inward diffusive transport of B at the mixed Al–Co termination of CoAl(110), B at 1.5 at./nm², from its strongest binding site on the surface to its strongest within 2.15 Å below it by r2SCAN+rVV10 + harmonic transition-state theory on rescaled rev-vdW-DF2 geometries and vibrations (remark: not checked against measurements; the slab may have a lower magnetic state) -> decimal logarithm of the rate constant k in reciprocal seconds at 200 °C -7.4, decimal logarithm of the rate constant k in reciprocal seconds at 300 °C -3.9, decimal logarithm of the rate constant k in reciprocal seconds at 400 °C -1.4
NbC (niobium monocarbide) in #225, Nᵢ migration, N₂ atmosphere at 1 bar, treated as a dilute solid solution with no compound precipitation by PBEsol + harmonic transition-state theory on rescaled r2SCAN geometries and vibrations (remark: not checked against measurements; the defect's cell may have distorted, which slightly raises its energy; the barrier differs much at the rougher settings that chose the path) -> log₁₀ of the permeability Φ (atoms m⁻¹ s⁻¹) at 100 °C -44.1, log₁₀ of the permeability Φ (atoms m⁻¹ s⁻¹) at 400 °C -16.4, log₁₀ of the permeability Φ (atoms m⁻¹ s⁻¹) at 800 °C -3.4
Nb (niobium) in #229, interstitial B at the 1/2⟨111⟩ screw dislocation, b = 1/2⟨111⟩, ξ ∥ ⟨111⟩, defect repeated periodically every 8.5 Å along the line by RPBE on PBEsol geometries (remark: the same calculation in r2SCAN missed its lab check in other metals) -> binding energy to the dislocation (positive = attractive) 0.51 eV
interstitial O near the interface of amorphous HfO2 on amorphous In2O3, 5.0 Å into the amorphous In2O3 from interface 2, bonded to 2 In + 1 O at charge +2, bonded to 3 In at charge -2 by TASK (remark: one site in one model; a metastable level in HSE06; the glass itself may hold the carrier; includes a wider rearrangement of the stack; not converged with the cell's size; the same calculation in HSE06 missed its lab check) -> -1/-2 CTL referenced to the VBM of amorphous In₂O₃ 1.12 eV
amorphous In-Ga-Zn-O (In:Ga:Zn = 1:4:1), O atom (bonded to 3 Ga; to 4 Ga without the defect; 3.66 Å from the defect) at an O vacancy holding two H (charge +2; as one H on metal and a hydroxyl; the missing O was bonded to 1 In, 1 Ga and 1 Zn; nearest metals Ga at 2.0 Å, In at 2.2 Å, Zn at 2.2 Å, Ga at 3.2 Å and Ga at 3.8 Å) by LAK on r2SCAN geometries (remark: such values missed their lab check; a learned potential made the glass) -> ¹⁷O C_Q 5.25 MHz
hexagonal germania, Y replacing Ge complexed with a missing O atom (Y_Ge–v_O), charge 0, spin 1/2, about C1 symmetry, nucleus: Ge with 3 O at 1.77 to 1.82 Å, with the most spin by DD-PBE0 on HSE06 geometries (remark: this charge is never the stable one) -> CQ(⁷³Ge) 27.7 MHz, integrated spin magnetization in the atom's Voronoi volume 0.541 electrons
OsAl in #221, vacancy-assisted Na migration, substitutional on the Os site, paired with an Os vacancy, chemical potentials limited by the elemental phases or spontaneous vacancy formation, competing compounds neglected by RPBE on r2SCAN geometries (remark: the same calculation in r2SCAN missed its lab check; an upper bound; diffusion in real samples may be far faster) -> activation energy of diffusion with equilibrium vacancies, Os-rich 3.68 eV, activation energy of diffusion with equilibrium vacancies, Al-rich 2.95 eV
vitreous GeS₂, one Kr atom, at the transition state in the bottleneck of one simulation cell, centered 1.85 Å from the nearest atom of the unperturbed glass, shortest contact Kr···S 3.29 Å by r2SCAN+rVV10 (remark: a learned potential made the glass) -> highest harmonic eigenfrequency of the guest with the glass immobilised 100 cm^-1, 2nd highest guest harmonic frequency in the frozen-host approximation 50 cm^-1
amorphous In2O3, O atom (bonded to 4 In; 3.16 Å from the defect) at interstitial H (charge -1; as H on metal; nearest metals In at 1.9 Å, In at 2.7 Å, In at 2.9 Å, In at 3.1 Å and In at 3.2 Å) by r2SCAN (remark: not checked against measurements; a learned potential made the glass; usually not the lowest form at this charge; without the cell's charged background, about 0.2 eV higher per unit of positive charge; with the core hole its sign may differ) -> initial-state O 1s core-level binding energy shift relative to the O average in the defect-free film 0.01 eV, initial-state O 1s core-level shift (CLS) from the same atom's binding energy in the pristine structure -0.06 eV
AlN (aluminum nitride) in #186, Co on Al's site at the threading mixed (a+c) dislocation, 1/3⟨11-23⟩(11̄00) slip system, dislocation line along [0001], lowest-energy core configuration found, 1 defect per 10.0 Å of dislocation length by HSE06 on r2SCAN geometries (remark: the same calculation in r2SCAN missed its lab check in Si; may not be converged with the cell's size) -> segregation energy to the dislocation with EF at VBM + 1.35 eV, sign chosen so that positive means attraction 1.56 eV, segregation energy to the dislocation with EF at VBM + 4.15 eV, sign chosen so that positive means attraction 1.58 eV
Ge (germanium), substitutional Al complexed with substitutional C (Al_Ge–C_Ge), at the measured lattice, charge -1, C3v symmetry, local vibrational mode: the 2nd highest of 4, 2-fold degenerate by r2SCAN -> harmonic isotope shift ν(¹³C) − ν(¹²C) for substitution of the defect C atom -18.6 cm^-1
monoclinic HfO2 in P21/c, La on Hf's site next to interstitial Li, charge 0, atom: O with 1 Li at 1.97 Å, 2 Hf at 2.00 to 2.09 Å, 1 La at 2.28 Å and 1 O at 2.56 Å, 2.0 Å from the defect by r2SCAN ΔSCF (remark: such values missed their lab check) -> O 1s binding energy shift with respect to the corresponding site in the pristine bulk -0.05 eV, O 1s core-level shift with respect to the site-averaged pristine bulk value -0.29 eV, initial-state term of ΔEB(O 1s) (defective minus perfect crystal, same site) -0.11 eV, final-state contribution to the O 1s core-level shift relative to the same site in the perfect crystal 0.06 eV
surface reaction HfNI₂* + H* ⟶ HfNI* + HI* on the Hf/N-terminated HfN(100) slab by harmonic transition-state theory on rev-vdW-DF2 (remark: this method missed its lab check on barriers; close to its periodic image, so may depend on the cell's size; freeing the products takes more than this barrier; the path's real top is probably higher; only an estimate, as no saddle converged; a reactant or product has no intact minimum) -> log10 k_fwd (s⁻¹ per site, unit coverages) at 200 °C -19.0, log10 k_fwd (s⁻¹ per site, unit coverages) at 300 °C -13.4, log10 k_fwd (s⁻¹ per site, unit coverages) at 400 °C -9.5
hydroxylated anatase TiO₂(001) at a terminal OH coverage of 4.7 nm⁻², N atom (in C6H16N, which has no bond to the surface; bonded to H and 3 C; donating an H bond to O) of reacted NEt3 (turned into C6H16N (with H from the slab, with no bond to the surface)), coverage = 0.78/nm2 by PBEsol ΔSCF on r2SCAN+rVV10 geometries (remark: not checked against measurements; the real surface's full reconstruction is left out; other products may be lower) -> core-level N 1s binding-energy shift (relative to N bonded to 3 C in gaseous NEt3) 2.92 eV
gaseous GeCl2(NH2), name: amidodichlorogermanium by binary-encounter-Bethe (BEB) theory on Hartree-Fock orbitals with an ωB97M-V threshold (remark: this method missed its lab check) -> maximum total ionisation cross section by electron impact 11.6 Å²
the reaction HCOOH* → HCOO* + H* on Ru(0001) precovered with 3.1 Me-amd per nm², 1.59 nm² cell, Me-amd: N,N'-dimethylacetamidinate by r2SCAN+rVV10//rev-vdW-DF2 (remark: the same calculation in rev-vdW-DF2 missed its lab check on clean surfaces' barriers; it binds differently on the clean surface; the clean surface's cell may differ in width; the top lies below the separated reactants or products) -> coverage-induced shift of the transition-state energy from its clean-surface value, both relative to the gas phase 0.01 eV
a-InZnO (In:Zn = 2:1), O atom (of those within 4 Å) whose 1s level changes most at an O vacancy (charge +2) by r2SCAN (remark: such values missed their lab check; a learned potential made the glass; some sites aren't minima in HSE06; some sites include a lasting rearrangement of the glass) -> average absolute quadrupolar coupling constant C_Q of O-17, 4 sites bonded to 3 In 4.18 MHz, unsigned ¹⁷O QCC (C_Q), avg. of the 9 O(3 In, 1 Zn) sites 2.40 MHz, average absolute quadrupolar coupling constant C_Q of O-17, 12 sites bonded to 4 In 2.74 MHz
volume diffusion of Te in fcc Rh by PBEsol (remark: the same calculation in r2SCAN missed its lab check) -> Te_Rh–V_Rh pair migration barrier 2.05 eV
Ti-O bond breaking by OH⁻(aq) in TiO₂ modeled as a TiF₃-OTi(OH)₃ cluster, with 3 extra water molecules treated explicitly, 1 mol L⁻¹ etchant, via hydrolysis by PBE0-D3(BJ)/SMD//B3LYP-D4 (remark: this method missed its lab check; includes the metal's uptake of water; the metal may hold too few waters; forms with a further bridge, which can be much lower, were left out) -> reactant-complex free energy at 25 °C, referenced to the free reactants -78.1 kJ mol⁻¹, G(product complex) − G(separated reactants) at 25 °C -51.4 kJ mol⁻¹
H adatom on I-precovered, Al-terminated Al₃Ti(110) (8.6 I/nm²), surface cell area 1.4 nm² by r2SCAN+rVV10//rev-vdW-DF2 (remark: the same calculation in rev-vdW-DF2 missed its lab check on clean surfaces; the surface itself rearranges; the layer rearranges into a lower form than its reference; an adsorbed state may be short-lived; the search may have missed a lower arrangement of the layer; may include a further rebuilding of the surface) -> ΔEf (vs. H₂(g)) -0.34 eV, change in E_ads with respect to the pristine surface (positive = less strongly bound) -0.16 eV
β-Si₃N₄(0001) functionalized with NH₂ at 6.0/nm² and NH at 6.0/nm², band of the N-H stretch of hydrogen-bonded NH bonded to two Si (one mode per cell) at the reacting site after the step N-H* + HfBr4 → N-HfBr3* + HBr, cell area 1.5 nm² by PBEsol (remark: not checked against measurements; the product may have lower forms) -> IIR per cell (E ⊥ surface) 53 km/mol
diffusion of the pair of substitutional Mo and a vacancy on Al sites along the Σ3 (112)[1-10] symmetric tilt grain boundary in L12 Al3Sc by PBEsol (remark: not checked against measurements) -> migration energy along [11̄0] 2.44 eV, migration energy along [111̄] 2.43 eV, minimum migration barrier over directions, relative to the bulk value 0.47 eV, migration barrier in the easiest direction minus the bulk's, plus the segregation energy -0.71 eV
ZrN(100) surface carrying 7.2 adsorbed bromine atoms per nm², with no adsorbates beforehand, removal of one surface atom as ZrBr(g), 0.84 nm² surface cell by r2SCAN+rVV10 (remark: not checked against measurements; an upper bound) -> removal energy at the easiest site found, with any ligands taken from the surface 7.95 eV
cleavage of the SiH₂-Si back bond (the Si-Si bond) by water with NH₃ as helper on an edge of a ten-atom Si cluster capped with H, representing a Si(100) face, in aqueous solution, 3 extra explicit H2O, [etchant] = 1 M, direct route, no adduct by ωB97M-V/SMD//B3LYP-D4 (remark: this method missed its lab check; the change with temperature is unreliable) -> Δ‡G at 80 °C (greatest increase from the reactants or any preceding local minimum) 84.2 kJ mol⁻¹, log10(k_Eyring/s⁻¹) per bond at 80 °C with 1 mol/L etchant 0.4
silicon (001) (clean, 2x1 reconstruction), band of the antisymmetric Si-Cl stretch of Cl bonded to Si (2 modes per cell) at the reacting site after the step SiHCl3(g) → SiCl3* + H* (at the two atoms of one dimer (bare Si and bare Ge)), cell area 2.4 nm² by r2SCAN+rVV10 (remark: the product may have lower forms) -> avg. bond length (stretching bonds) 2.046 angstrom, longitudinal Cartesian force constant between the bonded atoms 14.7 eV/Å²
porous low-k organosilicate glass (SiCOH) with two methyl groups per three Si atoms (simulated as Si₂₇C₁₈O₄₅H₅₄), reaction Si-CH3 + HBr → Si-Br + CH4 of one molecule with one Si-CH3 bond, site selected as typical, Si–C distance 1.84 Å, first shell of 3 O and 1 C for the attacked Si, 3 H and 1 Si for the leaving C, Si–C–neighbor angles 110°, 111°, 111° by r2SCAN on r2SCAN+rVV10 geometries (remark: barely checked against measurements; the glass is a bond-switching model; probably about 0.2 eV too low, to judge by coupled cluster on molecules) -> transition-state energy relative to the gas-phase molecule and pristine glass 1.67 eV, ΔE‡ relative to the molecule's lowest minimum beside the bond 1.89 eV
scission of a ring bond in cyclo[CCCHCCH(O)CH]*, yielding CHCCCHCCHO*, on Ir(100) by rev-vdW-DF2 -> C···C distance in the TS, breaking bond 2.13 angstrom, imaginary frequency of the transition state (magnitude, rigid slab) 288 cm^-1, q_ads(TS), net Bader charge -0.81 e, ΔE_ZPE‡ for the forward reaction -0.07 eV
beryllium at the coincidence-lattice interface of copper (111) with the nitrogen-terminated (111) face of TiN, one impurity atom per 0.66 nm², near-coincidence match of 4:3 surface cells, in-plane rotation 30°, misfit accommodated by straining TiN -2.4% and -2.4% by PBEsol (remark: the same calculation in r2SCAN missed its lab check; an idealized interface, with no sites tried inside the TiN) -> Rice-Wang change in work of separation per solute atom, solute on the TiN fracture surface (negative if embrittling) -1.91 eV
amorphous SiO₂ with a surface F coverage of 4.1 nm⁻², etch step (*O)SiF3 + COF2(g) → *OCOF + SiF4(g) (COF2 breaking the last Si-O back bond; once the site has reacted with 2 HF), reaction site: Si, initial bonds to F: 1.56, 1.57 and 1.57 Å, to O: 1.60 Å, bond broken: 1.60 Å, cell area: 1.45 nm² by rev-vdW-DF2//r2SCAN+rVV10 (remark: not checked against measurements; a better way to the gas may need less; one patch of a glass that a learned potential made; one site of one small amorphous model; the surface is metastable, as it has a lower form) -> E_des of the gaseous product 0.33 eV
antipolar orthorhombic (Pbca) HfO2 with Al on 6.25% of the cation sites and Nb on 6.25% of the cation sites, clamped to the polar phase's (001) plane at +2% biaxial strain, in its own lowest orientation, one quasi-random Hf28Al2Nb2O64 cell by LDA (remark: not checked against measurements) -> short lattice constant of the pseudocubic cell 4.836 angstrom, intermediate axis length of the pseudocubic unit cell 5.040 angstrom, largest pseudocubic lattice parameter 5.282 angstrom
HfZrO4 in Pc, S on O's site, polar orthorhombic phase, Hf and Zr in alternate (001) planes, charge +3, spin 1/2, on the O site with 2 Hf and 1 Zr at a mean 2.11 Å, about C1 symmetry, nucleus: S with 1 O at 1.64 Å, 1 Zr at 2.46 Å and 3 Hf at 2.51 to 3.03 Å, part of the defect and with the most spin by r2SCAN on HSE06 geometries (remark: this charge is never the stable one) -> ³³S quadrupolar coupling constant CQ 46.9 MHz, integrated spin magnetization in the atom's Voronoi volume 0.431 electrons
GaN(101̄0) with all Ga on-top sites singly occupied by NH₂ and all N on-top sites by H, band of the bend of NH bonded to three Ga (2 modes per cell) at the reacting site after the step N-H* + SiMe3(NMe2) → N-SiMe3* + HNMe2, cell area 1.0 nm² by rev-vdW-DF2 (remark: not checked against measurements; the product may have lower forms) -> IIR per cell (E ⊥ surface) 2.7 km/mol